Computed values

hybrid DFT (HSE06) gives the Li_Al defect in wurtzite AlN (space group P6₃mc) (charge +1, spin 3/2, about C3v symmetry, nucleus: Al with 4 N at 1.87 to 1.91 Å, 3.14 Å from the atom with the most spin, mean of 3 alike) (remark: the isotropic part lacks core polarization) a principal ²⁷Al hyperfine value (smallest in size) of -1.58 MHz, a principal ²⁷Al hyperfine value (middle in size) of -2.42 MHz and a principal ²⁷Al hyperfine value (largest in size) of -2.76 MHz.
DFT (r2SCAN) predicts that an O atom (bonded to 4 Ga; to 3 Ga without the defect; 3.82 Å from the defect) at an O vacancy (charge +2; the missing O was bonded to 3 Ga; nearest metals Ga at 1.7 Å, Ga at 2.1 Å, Ga at 2.8 Å, Ga at 3.1 Å and Ga at 3.6 Å) in amorphous Ga2O3 (remark: not checked against measurements; a learned potential made the glass; includes a lasting rearrangement of the glass; without the cell's charged background, about 0.2 eV higher per unit of positive charge; with the core hole its sign may differ) has an initial-state O 1s binding-energy shift (relative to its element's mean in the defect-free film) of 0.42 eV and an initial-state O 1s binding-energy shift (relative to the same atom without the defect) of 0.92 eV.
rev-vdW-DF2//r2SCAN+rVV10 predicts that the reaction Ti(NMe2)2* + F* + HNMe2(g) → Ti(NMe2)3* + HF(g) at a top Ti atom (originally bonded to 4 O and 2 F) on fluorinated anatase TiO₂(101) surface bearing 10.3 F per nm² (1.16 nm² cell) (remark: not checked against measurements; a state may be metastable) has a reaction energy of the ligand's uptake of 1.64 eV.
optB88-vdW//rev-vdW-DF2 predicts that the elementary step Al(N(CH₃)₂)F* → Al(N(CH₃)₂)* + F* on Al-terminated D0_23 ZrAl₃(110) (remark: this method puts whole depositions too far uphill) has a reaction energy (each species adsorbed separately) of 0.50 eV.